DFT results

HSE06 predicts that brownmillerite In2Sr2O5 has a high-frequency dielectric constant ε_∞ of 3.62, a refr. index of 1.90, a birefringence δ of 0.032, a reflectance R (hν < E_g) of 0.097 and an electronic polarizability of 15.6 Å³ per formula unit.
HSE06 gives orthorhombic BaCuSe2O6 [Pmn21, no. 31] a high-frequency dielectric constant ε_∞ of 3.26, a refr. index of 1.81, a birefringence δ of 0.049, a reflectance R (hν < E_g) of 0.083 and an electronic polarizability of 16.2 Å³ per formula unit.
HSE06 gives AgBO2 [C2/m] a high-frequency dielectric constant ε_∞ of 3.25, a refr. index of 1.80, a birefringence δ of 0.077, a reflectance R (hν < E_g) of 0.082 and an electronic polarizability of 5.02 Å³ per formula unit.
HSE06 gives orthorhombic MgCu2SiSe2S2 [Fmm2, no. 42] a high-frequency dielectric constant ε_∞ of 5.93, a refr. index of 2.44, a birefringence δ of 0.105, a reflectance R (hν < E_g) of 0.175 and an electronic polarizability of 23.9 Å³ per formula unit.
HSE06 gives trigonal LaYO2CN2 [P3m1, no. 156] a high-frequency dielectric constant ε_∞ of 3.71, a refr. index of 1.93, a birefringence δ of 0.285, a reflectance R (hν < E_g) of 0.100 and an electronic polarizability of 12.1 Å³ per formula unit.
HSE06 predicts that cubic AgBC4N4 (silver tetracyanoborate) [P-43m, no. 215] has a high-frequency dielectric constant ε_∞ of 2.31, a refr. index of 1.52, a birefringence δ of 0.000, a reflectance R (hν < E_g) of 0.043 and an electronic polarizability of 13.8 Å³ per formula unit.
r²SCAN gives trigonal KAlMo2O8 (potassium aluminum molybdate) [P-3m1, no. 164] a high-frequency dielectric constant ε_∞ of 2.96, a lattice contribution to the permittivity ε_latt of 3.66, a refr. index of 1.72, a birefringence δ of 0.038, a reflectance R (hν < E_g) of 0.070 and an electronic polarizability of 17.7 Å³ per formula unit.
HSE06 predicts that trigonal V5Rb3O14 [P31m, no. 157] has a high-frequency dielectric constant ε_∞ of 3.69, a refr. index of 1.92, a birefringence δ of 0.403, a reflectance R (hν < E_g) of 0.100 and an electronic polarizability of 39.4 Å³ per formula unit.
r²SCAN+U and HSE06 gives NiVF6 [P-1] a high-frequency dielectric constant ε_∞ of 2.66, a lattice contribution to the permittivity ε_latt of 3.72, a refr. index of 1.63, a birefringence δ of 0.028, a reflectance R (hν < E_g) of 0.057 and an electronic polarizability of 8.16 Å³ per formula unit.
r²SCAN gives ScInO3 [P63/mmc] a high-frequency dielectric constant ε_∞ of 4.25, a lattice contribution to the permittivity ε_latt of 11.1, a refr. index of 2.06, a birefringence δ of 0.036, a reflectance R (hν < E_g) of 0.120 and an electronic polarizability of 7.94 Å³ per formula unit.
HSE06 predicts that orthorhombic ZnY2S4 [Pnma, no. 62] has a high-frequency dielectric constant ε_∞ of 5.14, a refr. index of 2.27, a birefringence δ of 0.015, a reflectance R (hν < E_g) of 0.151 and an electronic polarizability of 23.3 Å³ per formula unit.
r²SCAN gives Hf2N2Se [P63/mmc] a high-frequency dielectric constant ε_∞ of 8.58, a lattice contribution to the permittivity ε_latt of 12.5, a refr. index of 2.93, a birefringence δ of 0.118, a reflectance R (hν < E_g) of 0.241 and an electronic polarizability of 12.8 Å³ per formula unit.
r²SCAN and r²SCAN+rVV10 gives K2SnSe3 [P-1] a high-frequency dielectric constant ε_∞ of 4.31, a lattice contribution to the permittivity ε_latt of 3.23, a refr. index of 2.08, a birefringence δ of 0.142, a reflectance R (hν < E_g) of 0.123 and an electronic polarizability of 24.4 Å³ per formula unit.
HSE06 predicts that NaCl-type cesium hydride has a high-frequency dielectric constant ε_∞ of 2.89, a refr. index of 1.70, a birefringence δ of 0.000, a reflectance R (hν < E_g) of 0.067 and an electronic polarizability of 5.74 Å³ per formula unit. In the lab, CsH (Fm-3m) shows a refractive index of 1.28 (at 589 nm).
r²SCAN+U and HSE06 predicts that trigonal V2FeAg2RbO8 [P-3, no. 147] has a high-frequency dielectric constant ε_∞ of 4.38, a lattice contribution to the permittivity ε_latt of 7.63, a refr. index of 2.09, a birefringence δ of 0.037, a reflectance R (hν < E_g) of 0.125 and an electronic polarizability of 24.3 Å³ per formula unit.
HSE06 gives tetragonal Ce3Si6N11 [P4bm, no. 100] a high-frequency dielectric constant ε_∞ of 4.93, a refr. index of 2.22, a birefringence δ of 0.078, a reflectance R (hν < E_g) of 0.144 and an electronic polarizability of 33.7 Å³ per formula unit.